Computed values

Within harmonic transition-state theory on RPBE//rev-vdW-DF2, the reaction W(C2H5)F5* → W(C2H4)F5* + H* on W(110) (remark: a bond is so stretched that an adsorbate may be little more than its pieces; only an estimate, as no saddle converged; a reactant or product has no intact minimum) is found to have a log10 of the backward rate constant in s⁻¹ (300 °C, per site at unit coverages) of 2.0.